Calculated properties

Within LAK on r²SCAN geometries, an In atom (bonded to 6 O; 2.72 Å from the defect) at interstitial H (charge +1; as a hydroxyl; nearest metals In at 2.4 Å, In at 2.7 Å, In at 2.8 Å, In at 2.9 Å and In at 3.7 Å) in In₂O₃ in the amorphous phase (remark: such values missed their lab check, which had only other elements; a learned potential made the glass) is found to have a ¹¹⁵In quadrupole coupling C_Q (eQV_zz/h) of -150 MHz. An In atom (bonded to 6 O; 3.73 Å from the defect) at an O vacancy with one H 2.5 Å away (charge -1; as H on metal; the missing O was bonded to 1 In and 3 Zn; the metals nearest to the vacant site are In at 1.6 Å, Zn at 1.8 Å, Zn at 1.8 Å, Zn at 2.1 Å and In at 3.4 Å) in a-InZnO (In:Zn = 1:2) was studied in LAK on r²SCAN geometries (remark: such values missed their lab check, which had only other elements; a learned potential made the glass; it may ionize in a larger cell; metals trap two of the electrons, and in HSE06 such forms are almost never as stable as charge +1), where its ¹¹⁵In quadrupole coupling C_Q (eQV_zz/h) equals -140 MHz. Within LAK on r²SCAN geometries, an In atom (bonded to 5 O; 3.36 Å from the defect) at interstitial H (charge -1; as H on metal; nearest metals In at 1.7 Å, In at 2.5 Å, In at 3.1 Å, In at 3.3 Å and In at 3.4 Å) in a-InZnO (In:Zn = 5:1) (remark: such values missed their lab check, which had only other elements; a learned potential made the glass; usually not the lowest form at this charge; includes a lasting rearrangement of the glass) is found to have a ¹¹⁵In quadrupole coupling C_Q (eQV_zz/h) of -166 MHz. An In atom (bonded to 5 O; 2.96 Å from the defect) at an O vacancy holding one H (charge +1; as H on metal; the missing O was bonded to 3 In; nearest metals In at 2.1 Å, In at 2.2 Å, In at 2.2 Å, In at 3.0 Å and In at 3.5 Å) in amorphous indium gallium zinc oxide with an atomic ratio of In:Ga:Zn = 4:1:1 was studied in HSE06 on r²SCAN geometries (remark: such values missed their lab check, which had only other elements; a learned potential made the glass), where its ¹¹⁵In quadrupole coupling C_Q (eQV_zz/h) equals -175 MHz. Within HSE06 on r²SCAN geometries, an In atom (bonded to 5 O; 3.96 Å from the defect) at interstitial H (charge +1; as a hydroxyl; nearest metals Zn at 2.4 Å, In at 2.6 Å, In at 2.8 Å, In at 2.8 Å and In at 3.4 Å) in amorphous In-Zn oxide (In:Zn = 2:1) (remark: such values missed their lab check, which had only other elements; a learned potential made the glass; includes a lasting rearrangement of the glass) is found to have a ¹¹⁵In quadrupole coupling C_Q (eQV_zz/h) of 189 MHz. An In atom (bonded to 5 O and 1 H; to 6 O without the defect; 2.01 Å from the defect) at an O vacancy holding one H (charge -1; as H on metal; the missing O was bonded to 3 In and 1 Ga; nearest metals Ga at 1.7 Å, In at 2.0 Å, In at 2.4 Å, In at 2.7 Å and In at 2.9 Å) in a-InGaO (In:Ga = 1:1) was studied in LAK on r²SCAN geometries (remark: such values missed their lab check, which had only other elements; a learned potential made the glass; the structure isn't a minimum in HSE06; it may ionize in a larger cell; metals trap two of the electrons, and in HSE06 such forms are almost never as stable as charge +1), where its ¹¹⁵In quadrupole coupling C_Q (eQV_zz/h) equals 115 MHz. Within DFT (r2SCAN), an In atom (bonded to 5 O; 3.99 Å from the defect) at an O vacancy (charge +2; the missing O was bonded to 2 Ga; nearest metals Ga at 1.9 Å, Ga at 2.7 Å, Ga at 2.8 Å, In at 2.8 Å and Ga at 3.1 Å) in amorphous In-Ga oxide (In:Ga = 1:2) (remark: such values missed their lab check, which had only other elements; a learned potential made the glass) is found to have a ¹¹⁵In quadrupole coupling C_Q (eQV_zz/h) of -236 MHz and an electric-field-gradient (EFG) asymmetry η of 0.47. Within LAK on r²SCAN geometries, an In atom (bonded to 6 O at 2.07 to 2.49 Å) in amorphous In-Ga oxide (In:Ga = 2:1) (defect-free, quenched sample 4) (remark: such values missed their lab check, which had only other elements; a learned potential made the glass) is found to have a ¹¹⁵In quadrupole coupling C_Q (eQV_zz/h) of -225 MHz. An In atom (bonded to 6 O; 3.96 Å from the defect) at interstitial H (charge -1; as H on metal; nearest metals In at 1.8 Å, In at 1.9 Å, In at 3.0 Å, In at 3.1 Å and In at 3.1 Å) in amorphous In-Ga oxide (In:Ga = 3:1) was studied in HSE06 on r²SCAN geometries (remark: such values missed their lab check, which had only other elements; a learned potential made the glass; usually not the lowest form at this charge), where its ¹¹⁵In quadrupole coupling C_Q (eQV_zz/h) equals 151 MHz. Within HSE06 on r²SCAN geometries, an In atom (neighbours O at 2.08, 2.16, 2.20 and 2.29 Å; H at 1.79 Å; nearest metal In at 3.01 Å; 1.79 Å from the defect) at an O vacancy holding two H (charge 0; as two H on metals; the missing O was bonded to 4 In; nearest metals In at 2.1 Å, In at 2.2 Å, In at 2.5 Å, In at 2.5 Å and Ga at 3.6 Å) in amorphous indium gallium zinc oxide with an atomic ratio of In:Ga:Zn = 3:1:2 (remark: such values missed their lab check, which had only other elements; a learned potential made the glass) is found to have a ¹¹⁵In quadrupole coupling C_Q (eQV_zz/h) of -238 MHz and an electric-field-gradient (EFG) asymmetry η of 0.70. Within HSE06 on r²SCAN geometries, an In atom (neighbours O at 2.04, 2.04, 2.06 and 2.06 Å; nearest metal Ga at 3.16 Å; 2.24 Å from the defect) at an O vacancy (charge +2; the missing O was bonded to 2 In and 2 Zn; nearest metals Zn at 2.2 Å, In at 2.2 Å, Zn at 2.6 Å, In at 2.6 Å and Ga at 3.3 Å) in amorphous indium gallium zinc oxide with an atomic ratio of In:Ga:Zn = 5:1:6 (remark: such values missed their lab check, which had only other elements; a learned potential made the glass) is found to have a ¹¹⁵In quadrupole coupling C_Q (eQV_zz/h) of -78 MHz and an electric-field-gradient (EFG) asymmetry η of 0.27. Within LAK on r²SCAN geometries, an In atom (neighbours O at 2.05, 2.13, 2.15, 2.17 and 2.38 Å; nearest metal Zn at 2.79 Å; 3.98 Å from the defect) at interstitial H (charge +1; as a hydroxyl; nearest metals Zn at 2.4 Å, Zn at 2.5 Å, Zn at 2.5 Å, In at 2.6 Å and In at 2.7 Å) in amorphous indium gallium zinc oxide with an atomic ratio of In:Ga:Zn = 5:1:3 (remark: such values missed their lab check, which had only other elements; a learned potential made the glass; the structure isn't a minimum in HSE06; includes a lasting rearrangement of the glass) is found to have a ¹¹⁵In quadrupole coupling C_Q (eQV_zz/h) of -258 MHz and an electric-field-gradient (EFG) asymmetry η of 0.71. An In atom (bonded to 6 O; 3.70 Å from the defect) at an O vacancy holding two H (charge 0; as two H on metals; the missing O was bonded to 1 In, 1 Ga and 1 Zn; nearest metals Ga at 1.8 Å, Zn at 1.9 Å, In at 2.2 Å, Ga at 3.2 Å and Ga at 3.5 Å) in amorphous indium gallium zinc oxide with an atomic ratio of In:Ga:Zn = 3:2:1 was studied in HSE06 on r²SCAN geometries (remark: such values missed their lab check, which had only other elements; a learned potential made the glass; the sign means little, as η is near 1), where its ¹¹⁵In quadrupole coupling C_Q (eQV_zz/h) equals 245 MHz. Within LAK on r²SCAN geometries, an In atom (bonded to 5 O; to 6 O without the defect; 2.55 Å from the defect) at an O vacancy holding one H (charge +1; as H on metal; the missing O was bonded to 2 In and 1 Ga; nearest metals Ga at 1.9 Å, In at 1.9 Å, In at 2.5 Å, Ga at 2.9 Å and Zn at 3.0 Å) in amorphous indium gallium zinc oxide with an atomic ratio of In:Ga:Zn = 2:3:1 (remark: such values missed their lab check, which had only other elements; a learned potential made the glass) is found to have a ¹¹⁵In quadrupole coupling C_Q (eQV_zz/h) of 236 MHz. An In atom (bonded to 5 O; 3.97 Å from the defect) at an O vacancy holding two H (charge +2; as one H on metal and a hydroxyl; the missing O was bonded to 2 In and 1 Ga; nearest metals Ga at 1.8 Å, In at 2.0 Å, In at 2.3 Å, In at 3.2 Å and In at 3.5 Å) in amorphous indium gallium zinc oxide with an atomic ratio of In:Ga:Zn = 10:1:1 was studied in HSE06 on r²SCAN geometries (remark: such values missed their lab check, which had only other elements; a learned potential made the glass; the sign means little, as η is near 1), where its ¹¹⁵In quadrupole coupling C_Q (eQV_zz/h) equals 269 MHz. Within r²SCAN with semicore states, an In atom (bonded to 5 O at 2.09 to 2.25 Å) in a-InZnO (In:Zn = 1:3) (melt-quench model no. 7, without defects) (remark: such values missed their lab check, which had only other elements; a learned potential made the glass) is found to have a ¹¹⁵In quadrupole coupling C_Q (eQV_zz/h) of 320 MHz.